Simulation summary

crystal; symmetry; case; theory; remark; result
gaseous GeBr3I⁻; -; doublet, anion of: tribromoiodogermane; ωB97X-D3(BJ); -; max. bond angle Br-Ge-I 135 °
amorphous HfO2 with 6.7 OH/nm²; -; "tetrakis(tert-butoxo)hafnium adsorbed on a full inhibitor layer of bis(dimethylamino)dimethylsilane (bound by SiMe2(NMe2)2 + H* → SiC4H12N* + C2H7N; 1.7 per nm²), less one molecule per cell,, A = 1.19 nm², P = 10 Pa"; transition-state theory on HSE06-D3(BJ)//r²SCAN+rVV10; "not checked against measurements; crowded by its periodic images; one patch of a glass that a learned potential made; with estimated vibrations"; log10 of the equilibrium fractional coverage by the intact molecule at 250 °C, ignoring reactions -1.9
the gas-phase reaction Ni2Cl4 → 2 NiCl2; -; -; r²SCAN-D4//PBE0-D3(BJ); "not checked against measurements; a ground state's spin is unsure"; heat of dissociation at 298 K 127.8 kJ mol⁻¹
vacant O site near the boundary between Al2O3 and Al0.25Ga0.75N(0001); -; a-Al2O3/Al0.25Ga0.75N(0001) Ga-face, interface 1, 2.7 Å into the a-Al2O3, site bonded to 4 Al; HISS; "one site in one model; a metastable level in HSE06; includes a wider rearrangement of the stack; the same calculation in HSE06 missed its lab check"; defect transition level (+1/0) above E_V of Al0.25Ga0.75N 2.96 eV
As–Ba pair (neutral atoms, isolated); -; lowest state found, impact parameter b = 0, vs. E_cm; scalar-relativistic LDA; not checked against measurements; "minimum approach distance at an energy of 1000 eV 0.674 Å; minimum approach distance at an energy of 3000 eV 0.4751 Å"
HF-treated amorphous InGaZnO4 (bare before treatment, 6.0 HF/nm² adsorbed); -; removal of one surface atom as GaF3(g), 1.16 nm² surface cell; r²SCAN+rVV10; "not checked against measurements; a rebuilt layer, which a real surface needn't reach; an upper bound; one patch of a glass that a learned potential made"; removal energy at the easiest site found, with any ligands taken from the surface 4.76 eV
HNMe2 adsorbed on bare anatase TiO2(101); -; non-dissociative adsorption, θ = 0.86 nm⁻²; r²SCAN+rVV10; -; "length of the shortest adsorbate-to-surface N-Ti bond 2.29 Å; largest adsorption-induced change in C-N bond length 0.023 Å"
aqueous cleavage of the Si-O bond of SiF3-OPO(OH)2 (a cluster model of phosphosilicate glass) by water (helped by H3PO4); -; microsolvated by 3 extra waters, 1 mol/L etchant, associative route; PBE0-D3(BJ)/SMD//B3LYP-D4; this method missed its lab check; ΔG(separated reactants → product complex) at 25 °C -31.8 kJ mol⁻¹
one He atom on free-standing pristine monolayer InSe; -; at the saddle point for passage through the sheet; HSE06-D3(BJ) on r²SCAN+rVV10 geometries; -; computed gap between the highest occupied and lowest unoccupied states at Γ for a sheet supercell of 64 atoms 2.43 eV
ScAl7N8; Cm; interstitial As, an ordered alloy; r²SCAN with HSE06 band edges; "a lower state may be missing; the guest may have taken a host atom's site; the host's gap may be too narrow"; "(-/3-) transition level above the valence band 4.81 eV; (-/3-) transition level below the conduction band 0.54 eV"
polar o-Hf0.5Zr0.5O2 with 6.25% of the cations replaced by Ba and 3.12% of the O sites left vacant as compensation; -; (001) film, -2% epitaxial strain, one Hf15Zr15Ba2O62 SQS supercell; GGA-PBEsol; not checked against measurements; "ε_r^S (static, mean) 23.2; out-of-plane static dielectric constant at fixed strain 26.3; tr(ε_∞)/3 5.29; static k value along the long a-axis at fixed strain 20.6; ε_22(0), electronic plus ionic, at fixed strain 22.8; static relative permittivity ε_r along the polar c-axis at constant strain 26.3"
reaction Rh(CH2CHCHCH2)(Cp)* → Rh(CH2CHCHCH2)* + (Cp)* on Rh(211); -; -; harmonic transition-state theory on optB88-vdW//rev-vdW-DF2; "the same calculation in rev-vdW-DF2 missed its lab check on barriers; no saddle, and the path may rise further"; "log10(k_f/s⁻¹) at 200 °C 11.7; log10(k_f/s⁻¹) at 300 °C 11.9; log10(k_f/s⁻¹) at 400 °C 12.1; 300 °C reverse rate constant per site at unit coverages, log10(k/s⁻¹) 1.9; log10 of the reactive sticking probability at 300 °C 0.0"